First-principles data

PBEsol predicts that HfScCu (P4/nmm) (on the lattice of HfTiCu) (remark: doubtful: two programs disagree under PBEsol) has an in-plane ρλ product of 11.10 10⁻¹⁶ Ω m² and a ρ × λ parallel to the c axis of 21.53 10⁻¹⁶ Ω m².
r2SCAN gives AlPdRh$_2$ (I4/mmm) an in-plane ρλ product of 8.316 10⁻¹⁶ Ω m² and a ρ × λ parallel to the c axis of 12.36 10⁻¹⁶ Ω m².
BEEF-vdW gives AgNiHf (I4mm) an in-plane ρλ product of 14.15 10⁻¹⁶ Ω m² and a ρ × λ parallel to the c axis of 19.54 10⁻¹⁶ Ω m².
r2SCAN predicts that Cu$_2$Hf (I4/mmm) has an in-plane ρλ product of 16.61 10⁻¹⁶ Ω m² and a ρ × λ parallel to the c axis of 45.57 10⁻¹⁶ Ω m².
PBEsol gives BaCaZn (P4/nmm) an in-plane ρλ product of 14.96 10⁻¹⁶ Ω m², a ρ × λ parallel to the c axis of 30.02 10⁻¹⁶ Ω m², a Poisson's ratio (Hill) of 0.224, a polycrystalline longitudinal sound velocity of 3.077 km s⁻¹, a S-wave velocity of the polycrystalline material of 1.835 km s⁻¹ and a Θ$_D$ (elastic) of 186.7 K.
PBEsol predicts that SnV (R$\bar{3}$m) has an in-plane ρλ product of 10.84 10⁻¹⁶ Ω m², a ρ × λ parallel to the c axis of 7.023 10⁻¹⁶ Ω m² and a ΔE (vs. P6/mmm phase) of 358.8 meV atom⁻¹.
r2SCAN predicts that Hf$_2$CCd (R3m) (on the lattice of Hf2CSn) has an in-plane ρλ product of 12.47 10⁻¹⁶ Ω m² and a ρ × λ parallel to the c axis of 29.72 10⁻¹⁶ Ω m².
PBEsol gives In$_3$NiAg (P3m1) an in-plane ρλ product of 14.82 10⁻¹⁶ Ω m², a ρ × λ parallel to the c axis of 20.74 10⁻¹⁶ Ω m², a Poisson's ratio (Hill) of 0.322, a polycrystalline longitudinal sound velocity of 3.906 km s⁻¹, a S-wave velocity of the polycrystalline material of 2.001 km s⁻¹ and a Θ$_D$ (elastic) of 248.1 K.
r2SCAN gives MgLaPtAu (R3m) an in-plane ρλ product of 14.52 10⁻¹⁶ Ω m² and a ρ × λ parallel to the c axis of 28.93 10⁻¹⁶ Ω m².
PBEsol gives Si$_2$CGe (P3m1) an in-plane ρλ product of 15.21 10⁻¹⁶ Ω m² and a ρ × λ parallel to the c axis of 43.42 10⁻¹⁶ Ω m².
r2SCAN gives GaPd$_2$Si (P4/mmm) an in-plane ρλ product of 9.623 10⁻¹⁶ Ω m² and a ρ × λ parallel to the c axis of 12.19 10⁻¹⁶ Ω m².
r2SCAN gives GaZnSrBa (R3m) an in-plane ρλ product of 18.41 10⁻¹⁶ Ω m² and a ρ × λ parallel to the c axis of 64.10 10⁻¹⁶ Ω m².
r2SCAN predicts that ZnAgCu$_2$ (P4mm) has an in-plane ρλ product of 7.174 10⁻¹⁶ Ω m² and a ρ × λ parallel to the c axis of 8.004 10⁻¹⁶ Ω m².
PBEsol predicts that AuInSb (P3m1) has an in-plane ρλ product of 8.660 10⁻¹⁶ Ω m² and a ρ × λ parallel to the c axis of 8.596 10⁻¹⁶ Ω m².
r2SCAN gives Ga$_2$ScLa (P4/mmm) an in-plane ρλ product of 15.04 10⁻¹⁶ Ω m² and a ρ × λ parallel to the c axis of 30.42 10⁻¹⁶ Ω m².
SG4 gives Al$_2$GaHf (P4/mmm) an in-plane ρλ product of 8.891 10⁻¹⁶ Ω m², a ρ × λ parallel to the c axis of 8.598 10⁻¹⁶ Ω m², a Poisson's ratio (Hill) of 0.281, a polycrystalline longitudinal sound velocity of 4.930 km s⁻¹, a S-wave velocity of the polycrystalline material of 2.723 km s⁻¹ and a Θ$_D$ (elastic) of 354.5 K.
r2SCAN predicts that Rh$_2$BaSi (R$\bar{3}$m) has an in-plane ρλ product of 17.34 10⁻¹⁶ Ω m² and a ρ × λ parallel to the c axis of 30.72 10⁻¹⁶ Ω m².
r2SCAN gives CaF2-type CoSi$_2$ (-2% uniaxial strain along [111]) an in-plane ρλ product of 9.378 10⁻¹⁶ Ω m², a ρ × λ parallel to the c axis of 9.220 10⁻¹⁶ Ω m², a strain energy of 4.517 meV atom⁻¹ and a uniaxial normal stress (compression negative) of -5.787 GPa.
r2SCAN gives Al$_3$Cu (P$\bar{3}$m1) an in-plane ρλ product of 7.920 10⁻¹⁶ Ω m² and a ρ × λ parallel to the c axis of 6.953 10⁻¹⁶ Ω m².
PBEsol gives Zr$_3$C$_2$N (P$\bar{3}$m1) an in-plane ρλ product of 13.37 10⁻¹⁶ Ω m², a ρ × λ parallel to the c axis of 22.75 10⁻¹⁶ Ω m², a Poisson's ratio (Hill) of 0.202, a polycrystalline longitudinal sound velocity of 8.414 km s⁻¹, a S-wave velocity of the polycrystalline material of 5.144 km s⁻¹ and a Θ$_D$ (elastic) of 729.6 K.
r2SCAN predicts that Mg$_2$TaHf (P4/mmm) has an in-plane ρλ product of 8.538 10⁻¹⁶ Ω m² and a ρ × λ parallel to the c axis of 16.09 10⁻¹⁶ Ω m².
PBEsol gives GaYLa$_2$ (P4/mmm) an in-plane ρλ product of 12.50 10⁻¹⁶ Ω m², a ρ × λ parallel to the c axis of 12.36 10⁻¹⁶ Ω m², a Poisson's ratio (Hill) of 0.227, a polycrystalline longitudinal sound velocity of 3.616 km s⁻¹, a S-wave velocity of the polycrystalline material of 2.150 km s⁻¹ and a Θ$_D$ (elastic) of 235.6 K.
PBEsol predicts that InLiTiZr (P4mm) has an in-plane ρλ product of 38.93 10⁻¹⁶ Ω m², a ρ × λ parallel to the c axis of 36.37 10⁻¹⁶ Ω m², a Poisson's ratio (Hill) of 0.306, a polycrystalline longitudinal sound velocity of 4.790 km s⁻¹, a S-wave velocity of the polycrystalline material of 2.534 km s⁻¹ and a Θ$_D$ (elastic) of 320.0 K.
LDA gives face-centered cubic Ir (-1.5% uniaxial strain along [111]) an in-plane ρλ product of 3.614 10⁻¹⁶ Ω m², a ρ × λ parallel to the c axis of 3.792 10⁻¹⁶ Ω m², a strain energy of 6.877 meV atom⁻¹ and a uniaxial normal stress (compression negative) of -10.53 GPa.